When cubic RbBaYWO₆(210) (F4̄3m, no. 216) is calculated with r2SCAN, the γ_surf is 1.20 J m-2. We ran r2SCAN+rVV10 on NbI3 (Pmmn) and found that its shear elastic modulus is 11 GPa and its E-modulus is 27 GPa. When trigonal Tc₃N (technetium nitride) (P3̄m1, no. 164) is calculated with r2SCAN, the incompressibility is 348 GPa. We ran r2SCAN+rVV10 on Cs2BiTe2I (P-3m1) and found that its heat of formation is -1.05 eV per atom. We ran r2SCAN+rVV10 on rhombohedral KCuZnAs (potassium copper zinc arsenide) (R3m, no. 160) and found that its cell volume per atom is 23.1 Å^3/atom. When cubic Ge₅S₆ (F4̄3m, no. 216) is calculated with r2SCAN, the cell volume per atom is 27.2 Å^3/atom. We ran r2SCAN, Reuss's bound at 300 K on Al8Si15As9 (P-4m2) and found that its r2SCAN-calculated K_Reuss at 300 K is 82.0 GPa. When hexagonal ordered Hf₀.₅Zr₀.₅ (P6̄m2, no. 187) is calculated with G0W0 from r2SCAN, the excited-electron lifetime at 2 eV from one-shot GW is 3.5 fs, the electron λ_inel (2 eV, G₀W₀) is 1.3 nm, the electron λ_inel (5 eV, G₀W₀) is 0.5 nm, the G0W0 quasiparticle lifetime of holes 2 eV below the Fermi level is 3.5 fs and the hole IMFP at 2 eV (G0W0) is 1.3 nm. When tetragonal HfNb₄C₄N (I4/mmm, no. 139) is calculated with r2SCAN, the cell volume per atom is 11.4 Å^3/atom. We ran r2SCAN on NaPdCu2ZnBi (Cm) and found that its cell volume per atom is 16.6 Å^3/atom. When orthorhombic intermetallic Ti₃Mo (Immm, no. 71) is calculated with G0W0 from r2SCAN, the excited-electron lifetime at 2 eV from one-shot GW is 4.3 fs, the electron λ_inel (2 eV, G₀W₀) is 1.4 nm, the electron λ_inel (5 eV, G₀W₀) is 0.5 nm, the G0W0 quasiparticle lifetime of holes 2 eV below the Fermi level is 2.7 fs and the hole IMFP at 2 eV (G0W0) is 0.9 nm. When cubic Ba₄Al₆O₁₃ (barium aluminum oxide) (I4̄3m, no. 217) is calculated with r2SCAN, the heat of formation is -3.26 eV per atom.